Calculated properties

| Compound | Space group | System | Functional | Result | experimental value |
|---|---|---|---|---|---|
| cobalt digermanide | C2/m | +3% (001) biaxial strain, out-of-plane dimension fixed | HISS | calculated energy gap 0.00 eV | unstrained CoGe2 (phase not stated): band gap = 0 eV (metallic, no gap) |
| Cd₂OSe | I4̄2d | 2 GPa | SCAN | calculated lowest direct bandgap 0.225 eV | - |
| Pt₅Ag | Cmmm | - | SevenNet-l3i5 (machine-learned potential) | average volume per atom 16.0 Å3/atom | - |
| Hf₂Ta₃As₄ | Cm | - | PET-MAD-S 1.6 (machine-learned potential) | polycrystalline shear modulus in the Voigt-Reuss-Hill approximation 60.56 GPa; Young's modulus (Voigt–Reuss–Hill average) 152.8 GPa; Voigt-Reuss-Hill Poisson ratio ν_VRH 0.262; longitudinal sound velocity vl (polycrystalline) 4.089 km/s; aggregate shear-wave velocity VS 2.323 km/s; Debye temperature (elastic) 284.6 K | - |